Q: What does r2SCAN ΔSCF on r2SCAN+rVV10 geometries give for a surface Ni atom (bonded to 4 Si, and to C of the adsorbate; 0.3 Å above the adsorbate-free surface's top heavy atom; one of 2 alike) beside intact adsorbed dicobalt hexacarbonyl tert-butylacetylene on bare NiSi(010), in the setting Pnma, whose b is the shortest axis (coverage 0.44 per nm²) (remark: its lab check passed, but had no case like this; the thin slab distorts; the surface is metastable, as it has a lower form; partly dissociated, with a bond stretched by over 18%; its calibration, in a metal, may not carry over; a bond of the surface opens)?
A: The Ni 2p3/2 binding energy (referenced to the Fermi level, calibrated to one measured line) is 853.27 eV.